Simulation summary

Task: estimate the DFT-r2SCAN result for K₂Mn₃Te₄ (C222).
Answer: largest atomic moment 4.32 μB, magnetisation 0.20 T and lead of parallel spins over the best other order -237 meV per magnetic atom

Task: estimate the DFT-r2SCAN result for W₂Be₂C₃ (P6₃/mmc).
Answer: formation energy -0.2 eV per atom

Task: estimate the r²SCAN+U result for NiAl₃O₆ (P1).
Answer: formation energy -2.8 eV per atom

Q: What does r²SCAN+U+rVV10 give for MnMoO₄·H₂O (C2/c)?
A: The lesser of the donor's d share of the valence edge and the acceptor's d share of the conduction edge is 54 %.

Q: What does DFT-PBE give for BaZnF₄ (I4/mcm)?
A: The formation energy is -3.0 eV per atom.

Task: estimate the DFT-r2SCAN result for Hf₃Mo₃Ir₂ (R32).
Answer: formation energy -0.4 eV per atom

Task: estimate the DFT-r2SCAN result for Li₂TaNbO₄ (P6̄m2).
Answer: formation energy -2.6 eV per atom

Task: estimate the DFT-r2SCAN result for PrNi₅ (P6/mmm) (remark: 4f moments left out).
Answer: largest atomic moment 0.50 μB, magnetisation 0.26 T, size of the spin polarisation at Fermi level 52 % and lead of parallel spins over the best other order 25 meV per magnetic atom

Q: What does r²SCAN+U give for Ba₂FeUO₆ (I4/mmm)?
A: The largest atomic moment is 3.42 μB, the magnetisation is 0.00 T and the lead of parallel spins over the best other order is -2 meV per magnetic atom.

Q: What does DFT (LDA) give for ZrFeAs (P6̄2m)?
A: The formation energy is -0.8 eV per atom.

Task: estimate the DFT-r2SCAN result for ScRhAl (P6̄2m).
Answer: net magnetic moment 0.0 μB per atom

Q: What does DFT-r2SCAN give for UN2 (I41/acd)?
A: The net magnetic moment is 0.0 μB per atom.